Compound, Space group, Functional, Result
CoGeAs, #14, DFT-r2SCAN, elastic constant (C44) 126 GPa; elastic constant (C55) 118 GPa; elastic constant (C66) 25.1 GPa; elastic constant (C15) 0.8 GPa; elastic constant (C25) 0.6 GPa; elastic constant (C35) -0.7 GPa
Cu3La4O4Se4, #121, DFT-r2SCAN, energy of formation -2.35 eV/atom